Computed values

compound & case & theory & remark & E$_{ads}$ (negative for stable adsorption) [eV] \\
\hline
W(NtBu)2(NMe2)2 adsorbed on amorphous Si3N4 with 4.3 NH2 and 4.3 NH per nm² & undissociated, 0.43 molecules/nm² & ωB97M-V//r2SCAN+rVV10 & not checked against measurements; partly dissociated, with a bond stretched by over 18%; one small patch, and a learned potential made the glass; the surface is metastable, as it has a lower form; a bond of the surface opens & -1.62 \\
N$_2$ on H-terminated Si(111), all top-layer Si dangling bonds capped by H & undissociated, 0.87 molecules/nm² & ωB97M-V//r2SCAN+rVV10 & not checked against measurements & -0.07 \\